Simulation summary

* one Ni atom on free-standing monolayer h-BN with a single B vacancy whose 3 rim atoms are replaced by O: HSE06+rVV10 on r2SCAN+rVV10 geometries (remark: not checked against measurements; an electronic state is unsure; assumes that the spin changes freely) cross-layer diffusion barrier starting at the landing site 1.84 eV
* Ru adatom on free-standing 1L 1H-TaS$_2$ with one top-face S atom exchanged for O: r2SCAN+rVV10 on rev-vdW-DF2 geometries (remark: not checked against measurements; a trap on the path costs more to leave; from below, a trap on the path costs more to leave; noisy, as this method makes the sheet falsely magnetic) penetration barrier from above, relative to the landing site 2.08 eV, through-sheet diffusion barrier from below, starting at the landing site 2.68 eV